compound & space group & system & functional & incompressibility [GPa] \\
\hline
Nb3Sb & Pm-3n & - & GGA-PBEsol & 187 \\
Ga$_4$OSe$_4$ & P$\bar{3}$m1 & - & r²SCAN & 22 \\
Pt2Au & P63/mmc & - & r²SCAN & 226 \\
Zr$_2$BS MAX phase & - & - & GGA-PBEsol & 155 \\
NbRhGe & Pnma & - & r²SCAN+rVV10 & 227 \\
K$_2$CuVS$_4$ & Fddd & - & r²SCAN & 23 \\
LaScPd$_2$Bi$_2$ & R3m & - & r²SCAN & 83 \\
AgPb$_2$Zn$_2$GaW$_2$O$_{12}$ & Ibca & - & r²SCAN+U & 121 \\
TeSe & P3$_2$21 & - & r²SCAN+D4 & 19 \\
CaGeSi$_4$ & P$\bar{3}$m1 & - & r²SCAN & 74 \\
Ga$_2$Sn$_2$O$_7$ & I4/m & - & r²SCAN & 167 \\
Cd3ZnSe4 & P-43m & - & r²SCAN & 55 \\
NiCoO3 & R-3 & - & r²SCAN+U & 225 \\
HfNiPtBe$_3$ & P2$_1$3 & - & GGA-PBEsol & 192 \\
Fe2Ir3Sn & Cmmm & - & r²SCAN & 235 \\
Sc$_4$O$_3$ & Pm$\bar{3}$m & - & r²SCAN & 157 \\
Tl$_2$LaSbS$_4$ & P1 & spin-unpolarized & r²SCAN+rVV10 & 31 \\
RhPS & P2$_1$3 & - & r²SCAN+rVV10 & 179 \\
Li2VO2 & P-3m1 & - & r²SCAN & 123 \\
ordered Hg$_{0.75}$Zn$_{0.25}$S & Pmn2$_1$ & - & r²SCAN+rVV10 & 66 \\
HgCdZn & I4mm & - & r²SCAN & 54 \\
ZnTi$_4$N$_5$ & I4/m & - & r²SCAN & 276 \\
Be$_2$SiS$_4$ & I$\bar{4}$ & - & r²SCAN & 71 \\
CaHf$_3$C$_2$N$_2$ & R$\bar{3}$m & - & r²SCAN & 210 \\